## osbornite (titanium(III) nitride), Zr replacing Ti (Zr_Ti), 1 in every 16 substituted
PET-MAD-S 1.6 (machine-learned potential) results
substitution energy: 0.49 eV

## tetragonal WMoSi4 (space group P4/mmm, tetragonal), (110) facet, t_film = 6.8 Å
GGA-PBEsol results
vacuum work function: 4.35 eV